Relaxed structures from a DFT study of SiH3SiH2 adsorbed on Ni-terminated δ-Ni2Si(100) (axes b < a < c) precovered with 2.9 PF3 per nm²

They can include metastable forms and reference structures, such as a clean host or a free molecule. Learned potentials proposed many of the starting structures, and made any amorphous part.

A slab (F9H5Ni48P3Si26), relaxed in rev-vdW-DF2 with the first 32 atoms held:
91
Lattice="10.2355 0 0 -0.551 10.2207 0 0 0 22.5" pbc="T T F"
Ni 0.311 1.679 6
Ni 7.85 4.234 6
Ni 5.154 6.789 6
Ni 2.457 9.344 6
Ni 4.737 0.949 6.646
Ni 2.041 3.504 6.646
Ni 9.58 6.059 6.646
Ni 6.883 8.614 6.646
Si 9.008 0.055 6.872
Si 6.311 2.61 6.872
Si 3.615 5.165 6.872
Si 0.918 7.72 6.872
Si 2.542 1.332 7.232
Si -0.155 3.887 7.232
Si 7.384 6.443 7.232
Si 4.687 8.998 7.232
Ni 8.507 2.226 7.459
Ni 5.81 4.782 7.459
Ni 3.114 7.337 7.459
Ni 0.417 9.892 7.459
Ni 6.777 0.401 8.104
Ni 4.081 2.956 8.104
Ni 1.384 5.511 8.104
Ni 8.923 8.067 8.104
Ni 0.762 2.154 8.508
Ni 8.3 4.709 8.508
Ni 5.604 7.264 8.508
Ni 2.907 9.819 8.508
Ni 9.268 0.329 9.154
Ni 6.571 2.884 9.154
Ni 3.874 5.439 9.154
Ni 1.178 7.994 9.154
Si 4.988 1.216 9.274
Si 2.3 3.781 9.295
Si 9.843 6.345 9.342
Si 7.15 8.881 9.32
Si 8.771 2.493 9.735
Si 3.36 7.597 9.729
Si 6.034 5.043 9.768
Si 0.637 10.116 9.809
Ni 2.763 1.571 9.893
Ni 0.113 4.17 9.909
Ni 7.61 6.682 9.937
Ni 4.937 9.252 9.902
Ni 4.475 3.43 10.542
Ni 7.29 0.851 10.572
Ni 9.322 8.476 10.577
Ni 1.872 6.062 10.7
Ni 7.861 4.213 11.029
Ni 0.276 1.707 11.074
Ni 5.064 6.763 11.116
Ni 2.483 9.278 11.076
Ni 4.678 0.912 11.479
Ni 2.038 3.463 11.505
Ni 6.834 8.573 11.541
Ni 9.551 6.017 11.564
Si 6.264 2.544 11.853
Si 2.511 1.297 12.225
Si -0.189 3.835 12.178
Si 3.541 5.112 12.201
Si 4.665 8.977 12.194
Ni 0.383 9.85 12.238
Si 8.379 10.195 12.181
Si 7.336 6.398 12.254
Si 0.834 7.624 12.278
Ni 5.787 4.712 12.369
Ni 8.485 2.21 12.55
Ni 3.084 7.35 12.7
Ni 6.713 0.413 12.926
Ni 4.053 2.906 12.929
Ni 1.325 5.361 13.024
Ni 8.857 8.023 12.968
H 8.716 2.781 13.98
Si 5.643 3.646 14.425
H 6.406 0.438 14.459
H 4.235 2.744 14.525
Si 7.277 1.937 14.553
P 3.343 7.905 14.695
P 1.297 4.615 14.976
P 8.617 7.946 15.03
F 3.249 9.435 15.082
F 0.985 3.073 15.167
F 4.711 7.562 15.408
H 5.465 4.547 15.61
F 8.054 6.621 15.685
F 7.625 8.954 15.733
F 2.376 7.385 15.831
H 7.921 1.625 15.867
F 2.586 4.656 15.892
F 0.256 5.159 16.032
F -0.385 8.165 15.988

A slab (F9H5Ni48P3Si26), relaxed in rev-vdW-DF2 with the first 32 atoms held:
91
Lattice="10.2355 0 0 -0.551 10.2207 0 0 0 22.5" pbc="T T F"
Ni 0.311 1.679 6
Ni 7.85 4.234 6
Ni 5.154 6.789 6
Ni 2.457 9.344 6
Ni 4.737 0.949 6.646
Ni 2.041 3.504 6.646
Ni 9.58 6.059 6.646
Ni 6.883 8.614 6.646
Si 9.008 0.055 6.872
Si 6.311 2.61 6.872
Si 3.615 5.165 6.872
Si 0.918 7.72 6.872
Si 2.542 1.332 7.232
Si -0.155 3.887 7.232
Si 7.384 6.443 7.232
Si 4.687 8.998 7.232
Ni 8.507 2.226 7.459
Ni 5.81 4.782 7.459
Ni 3.114 7.337 7.459
Ni 0.417 9.892 7.459
Ni 6.777 0.401 8.104
Ni 4.081 2.956 8.104
Ni 1.384 5.511 8.104
Ni 8.923 8.067 8.104
Ni 0.762 2.154 8.508
Ni 8.3 4.709 8.508
Ni 5.604 7.264 8.508
Ni 2.907 9.819 8.508
Ni 9.268 0.329 9.154
Ni 6.571 2.884 9.154
Ni 3.874 5.439 9.154
Ni 1.178 7.994 9.154
Si 4.99 1.214 9.277
Si 2.3 3.781 9.291
Si 9.839 6.345 9.343
Si 7.148 8.878 9.317
Si 8.77 2.495 9.733
Si 3.361 7.595 9.731
Si 6.034 5.043 9.77
Si 0.641 10.12 9.803
Ni 2.768 1.572 9.891
Ni 0.112 4.173 9.909
Ni 7.606 6.679 9.948
Ni 4.937 9.25 9.906
Ni 4.478 3.431 10.544
Ni 7.284 0.854 10.57
Ni 9.323 8.478 10.568
Ni 1.871 6.057 10.699
Ni 7.861 4.212 11.03
Ni 0.277 1.713 11.072
Ni 5.062 6.762 11.126
Ni 2.49 9.284 11.069
Ni 4.686 0.909 11.484
Ni 2.042 3.465 11.498
Ni 6.836 8.57 11.538
Ni 9.545 6.022 11.57
Si 6.268 2.545 11.858
Si 8.383 10.202 12.144
Si 2.518 1.3 12.22
Si -0.192 3.835 12.173
Si 3.541 5.111 12.208
Si 0.831 7.628 12.246
Si 4.67 8.97 12.206
Ni 0.39 9.858 12.223
Si 7.343 6.402 12.282
Ni 5.791 4.714 12.376
Ni 8.488 2.21 12.558
Ni 3.071 7.353 12.689
Ni 6.724 0.407 12.928
Ni 4.058 2.907 12.927
Ni 1.32 5.353 13.024
Ni 8.865 8.046 12.965
H 8.721 2.761 14.001
Si 5.638 3.642 14.43
H 6.426 0.417 14.462
H 4.225 2.747 14.527
Si 7.275 1.933 14.559
P 3.151 7.899 14.701
P 1.227 4.534 14.946
P 8.64 8.293 15.014
F 1.295 2.956 15.064
F 3.315 9.423 15.095
H 5.454 4.535 15.622
F 4.287 7.3 15.616
F 7.179 8.337 15.616
F 1.917 7.619 15.652
F 9.187 9.62 15.679
F -0.065 4.728 15.833
H 7.901 1.622 15.881
F 2.316 4.854 16.05
F 9.256 7.271 16.043

A slab (F9H5Ni48P3Si26), relaxed in rev-vdW-DF2 with the first 32 atoms held:
91
Lattice="10.2355 0 0 -0.551 10.2207 0 0 0 22.5" pbc="T T F"
Ni 0.311 1.679 6
Ni 7.85 4.234 6
Ni 5.154 6.789 6
Ni 2.457 9.344 6
Ni 4.737 0.949 6.646
Ni 2.041 3.504 6.646
Ni 9.58 6.059 6.646
Ni 6.883 8.614 6.646
Si 9.008 0.055 6.872
Si 6.311 2.61 6.872
Si 3.615 5.165 6.872
Si 0.918 7.72 6.872
Si 2.542 1.332 7.232
Si -0.155 3.887 7.232
Si 7.384 6.443 7.232
Si 4.687 8.998 7.232
Ni 8.507 2.226 7.459
Ni 5.81 4.782 7.459
Ni 3.114 7.337 7.459
Ni 0.417 9.892 7.459
Ni 6.777 0.401 8.104
Ni 4.081 2.956 8.104
Ni 1.384 5.511 8.104
Ni 8.923 8.067 8.104
Ni 0.762 2.154 8.508
Ni 8.3 4.709 8.508
Ni 5.604 7.264 8.508
Ni 2.907 9.819 8.508
Ni 9.268 0.329 9.154
Ni 6.571 2.884 9.154
Ni 3.874 5.439 9.154
Ni 1.178 7.994 9.154
Si 4.991 1.211 9.268
Si 2.293 3.783 9.306
Si 9.846 6.341 9.335
Si 7.149 8.889 9.32
Si 8.763 2.474 9.742
Si 0.649 10.148 9.73
Si 6.06 5.047 9.757
Si 3.329 7.585 9.813
Ni 2.774 1.583 9.89
Ni 0.079 4.134 9.917
Ni 7.646 6.72 9.927
Ni 4.927 9.24 9.911
Ni 4.479 3.438 10.529
Ni 7.282 0.847 10.583
Ni 1.781 5.936 10.567
Ni 9.431 8.584 10.709
Ni 7.873 4.202 11.039
Ni 0.263 1.618 11.08
Ni 5.178 6.77 11.078
Ni 2.35 9.373 11.108
Ni 4.697 0.895 11.471
Ni 2.008 3.448 11.524
Ni 6.846 8.596 11.542
Ni 9.555 6.019 11.551
Si 6.272 2.54 11.855
Si 3.543 5.088 12.15
Si 2.518 1.298 12.187
Si -0.159 3.844 12.229
Si 7.335 6.375 12.205
Ni 3.071 7.312 12.24
Si 4.651 8.977 12.237
Si 8.377 10.192 12.204
Si 0.823 7.657 12.28
Ni 5.784 4.702 12.364
Ni 8.501 2.213 12.57
Ni 0.375 9.914 12.7
Ni 6.717 0.412 12.949
Ni 4.067 2.887 12.9
Ni 1.364 5.456 12.957
Ni 8.807 7.961 13.033
H 8.729 2.785 14.003
Si 5.62 3.633 14.421
H 6.423 0.435 14.486
H 4.232 2.699 14.491
Si 7.274 1.948 14.568
P 1.081 0.285 14.696
P 1.473 5.364 15.027
P 8.317 7.56 15.023
F 1.29 1.814 15.059
F 7.757 6.117 15.373
H 5.401 4.518 15.609
F 1.686 9.903 15.581
F 10.114 0.059 15.701
F 2.519 4.411 15.726
F 7.165 8.392 15.71
F 1.821 6.674 15.835
H 7.899 1.65 15.892
F 0.203 4.913 15.856
F 9.375 7.63 16.194

A slab (F9H5Ni48P3Si26), relaxed in rev-vdW-DF2 with the first 32 atoms held:
91
Lattice="10.2355 0 0 -0.551 10.2207 0 0 0 22.5" pbc="T T F"
Ni 0.311 1.679 6
Ni 7.85 4.234 6
Ni 5.154 6.789 6
Ni 2.457 9.344 6
Ni 4.737 0.949 6.646
Ni 2.041 3.504 6.646
Ni 9.58 6.059 6.646
Ni 6.883 8.614 6.646
Si 9.008 0.055 6.872
Si 6.311 2.61 6.872
Si 3.615 5.165 6.872
Si 0.918 7.72 6.872
Si 2.542 1.332 7.232
Si -0.155 3.887 7.232
Si 7.384 6.443 7.232
Si 4.687 8.998 7.232
Ni 8.507 2.226 7.459
Ni 5.81 4.782 7.459
Ni 3.114 7.337 7.459
Ni 0.417 9.892 7.459
Ni 6.777 0.401 8.104
Ni 4.081 2.956 8.104
Ni 1.384 5.511 8.104
Ni 8.923 8.067 8.104
Ni 0.762 2.154 8.508
Ni 8.3 4.709 8.508
Ni 5.604 7.264 8.508
Ni 2.907 9.819 8.508
Ni 9.268 0.329 9.154
Ni 6.571 2.884 9.154
Ni 3.874 5.439 9.154
Ni 1.178 7.994 9.154
Si 4.996 1.221 9.299
Si 2.3 3.771 9.274
Si 9.836 6.348 9.322
Si 7.147 8.887 9.336
Si 6.06 5.04 9.732
Si 3.351 7.591 9.728
Si 8.73 2.469 9.795
Si 0.65 10.127 9.8
Ni 2.779 1.587 9.908
Ni 0.095 4.163 9.863
Ni 7.622 6.69 9.932
Ni 4.921 9.247 9.902
Ni 7.182 0.812 10.567
Ni 4.586 3.409 10.583
Ni 9.316 8.509 10.573
Ni 1.819 6.048 10.669
Ni 0.354 1.726 11.046
Ni 5.12 6.76 11.032
Ni 7.805 4.272 11.078
Ni 2.481 9.258 11.111
Ni 4.677 0.933 11.511
Ni 2.018 3.517 11.494
Ni 9.584 6.04 11.553
Ni 6.827 8.55 11.559
Si 3.599 5.109 11.893
Si -0.195 3.853 12.113
Si 2.514 1.331 12.232
Ni 8.47 2.18 12.229
Si 6.238 2.544 12.164
Si 0.867 7.671 12.198
Si 4.636 8.966 12.181
Ni 0.372 9.892 12.239
Si 8.35 10.185 12.206
Si 7.382 6.413 12.256
Ni 5.807 4.781 12.588
Ni 3.106 7.269 12.614
Ni 6.677 0.362 12.942
Ni 4.035 2.957 12.946
Ni 8.91 8.038 12.973
Ni 1.314 5.427 13.179
H 6.121 5.333 14.006
H 3.844 7.511 14.012
H 3.729 2.969 14.479
Si 4.677 4.426 14.588
Si 3.058 6.141 14.602
P 0.427 4.632 14.889
P 6.245 0.279 14.97
F 9.087 4.51 14.979
P 9.108 8.278 15.025
F 0.8 3.143 15.256
F 4.744 0.491 15.421
F 0.313 8.132 15.664
F 8.752 9.673 15.683
F 5.934 9.141 15.75
H 5.344 4.052 15.873
H 2.669 6.728 15.919
F 6.915 1.263 16.005
F 8.334 7.35 16.045
F 0.617 5.243 16.334

A slab (F9H5Ni48P3Si26), relaxed in rev-vdW-DF2 with the first 32 atoms held:
91
Lattice="10.2355 0 0 -0.551 10.2207 0 0 0 22.5" pbc="T T F"
Ni 0.311 1.679 6
Ni 7.85 4.234 6
Ni 5.154 6.789 6
Ni 2.457 9.344 6
Ni 4.737 0.949 6.646
Ni 2.041 3.504 6.646
Ni 9.58 6.059 6.646
Ni 6.883 8.614 6.646
Si 9.008 0.055 6.872
Si 6.311 2.61 6.872
Si 3.615 5.165 6.872
Si 0.918 7.72 6.872
Si 2.542 1.332 7.232
Si -0.155 3.887 7.232
Si 7.384 6.443 7.232
Si 4.687 8.998 7.232
Ni 8.507 2.226 7.459
Ni 5.81 4.782 7.459
Ni 3.114 7.337 7.459
Ni 0.417 9.892 7.459
Ni 6.777 0.401 8.104
Ni 4.081 2.956 8.104
Ni 1.384 5.511 8.104
Ni 8.923 8.067 8.104
Ni 0.762 2.154 8.508
Ni 8.3 4.709 8.508
Ni 5.604 7.264 8.508
Ni 2.907 9.819 8.508
Ni 9.268 0.329 9.154
Ni 6.571 2.884 9.154
Ni 3.874 5.439 9.154
Ni 1.178 7.994 9.154
Si 4.998 1.228 9.322
Si 2.303 3.782 9.339
Si 9.841 6.335 9.312
Si 7.14 8.89 9.294
Si 8.762 2.483 9.723
Si 0.664 10.157 9.719
Si 6.042 5.015 9.799
Si 3.328 7.577 9.798
Ni 2.78 1.581 9.925
Ni 0.08 4.137 9.919
Ni 7.625 6.708 9.903
Ni 4.929 9.258 9.904
Ni 7.249 0.93 10.607
Ni 4.465 3.39 10.567
Ni 1.78 5.927 10.578
Ni 9.45 8.55 10.621
Ni 5.159 6.809 11.037
Ni 0.286 1.633 11.077
Ni 7.877 4.141 11.095
Ni 2.385 9.368 11.063
Ni 4.731 0.911 11.549
Ni 9.517 6.04 11.525
Ni 6.81 8.584 11.516
Ni 1.988 3.458 11.562
Si 8.995 0.018 11.969
Si 6.264 2.538 12.141
Si 2.53 1.314 12.226
Si -0.204 3.845 12.212
Ni 5.756 4.751 12.228
Si 7.342 6.379 12.195
Ni 3.064 7.281 12.242
Si 0.834 7.655 12.182
Si 4.585 8.982 12.202
Si 3.502 5.065 12.27
Ni 8.503 2.183 12.656
Ni 0.414 9.886 12.654
Ni 8.802 8.032 12.94
Ni 6.774 0.306 12.991
Ni 4.075 2.906 12.966
Ni 1.274 5.473 12.967
Si 6.86 8.645 13.966
H 8.876 2.503 14.169
H 8.391 8.397 14.483
Si 7.934 1.203 14.717
P 0.972 9.946 14.67
H 6.072 7.741 14.861
P 4.284 3.013 15.027
P 0.767 5.44 14.987
F 2.465 9.551 15.004
F 9.638 6.122 15.405
H 9.018 0.509 15.471
F 1.465 1.087 15.472
F 5.488 3.868 15.596
H 7.116 1.915 15.737
F 0.509 4.061 15.712
F 0.291 9.031 15.764
F 4.514 1.704 15.88
F 3.157 3.648 15.93
F 1.685 6.12 16.075

A slab (F9Ni48P3Si24), relaxed in rev-vdW-DF2 with the first 32 atoms held:
84
Lattice="10.2355 0 0 -0.551 10.2207 0 0 0 22.5" pbc="T T F"
Ni 0.311 1.679 6
Ni 7.85 4.234 6
Ni 5.154 6.789 6
Ni 2.457 9.344 6
Ni 4.737 0.949 6.646
Ni 2.041 3.504 6.646
Ni 9.58 6.059 6.646
Ni 6.883 8.614 6.646
Si 9.008 0.055 6.872
Si 6.311 2.61 6.872
Si 3.615 5.165 6.872
Si 0.918 7.72 6.872
Si 2.542 1.332 7.232
Si -0.155 3.887 7.232
Si 7.384 6.443 7.232
Si 4.687 8.998 7.232
Ni 8.507 2.226 7.459
Ni 5.81 4.782 7.459
Ni 3.114 7.337 7.459
Ni 0.417 9.892 7.459
Ni 6.777 0.401 8.104
Ni 4.081 2.956 8.104
Ni 1.384 5.511 8.104
Ni 8.923 8.067 8.104
Ni 0.762 2.154 8.508
Ni 8.3 4.709 8.508
Ni 5.604 7.264 8.508
Ni 2.907 9.819 8.508
Ni 9.268 0.329 9.154
Ni 6.571 2.884 9.154
Ni 3.874 5.439 9.154
Ni 1.178 7.994 9.154
Si 4.997 1.224 9.341
Si 2.313 3.776 9.309
Si 9.844 6.343 9.321
Si 7.141 8.892 9.321
Si 3.35 7.589 9.719
Si 8.742 2.477 9.786
Si 6.025 5.023 9.799
Si 0.639 10.115 9.806
Ni 2.77 1.564 9.913
Ni 0.111 4.165 9.893
Ni 7.61 6.681 9.908
Ni 4.92 9.246 9.909
Ni 7.184 0.853 10.528
Ni 4.514 3.37 10.536
Ni 9.305 8.495 10.574
Ni 1.895 6.047 10.713
Ni 7.886 4.275 11.049
Ni 0.347 1.715 11.056
Ni 5.053 6.811 11.09
Ni 2.482 9.265 11.064
Ni 2.03 3.484 11.514
Ni 9.575 6.045 11.539
Ni 6.839 8.552 11.532
Ni 4.679 0.902 11.566
Si 2.508 1.301 12.242
Ni 8.462 2.185 12.226
Si -0.196 3.853 12.165
Ni 5.78 4.74 12.226
Si 3.542 5.115 12.24
Si 7.361 6.411 12.222
Si 4.657 8.961 12.204
Ni 0.384 9.854 12.227
Si 8.375 10.189 12.19
Si 6.219 2.516 12.278
Si 0.849 7.632 12.267
Ni 3.082 7.348 12.715
Ni 6.729 0.337 12.861
Ni 4.019 2.918 12.882
Ni 1.303 5.372 13.033
Ni 8.872 8.024 12.966
P 3.402 7.861 14.713
P 1.256 4.63 14.986
P 8.643 8.11 15.029
F 3.306 9.379 15.144
F 0.717 3.157 15.2
F 4.796 7.513 15.368
F 7.622 9.169 15.612
F 2.613 4.452 15.781
F 8.117 6.851 15.82
F 2.481 7.294 15.865
F -0.362 8.462 15.951
F 0.406 5.322 16.119
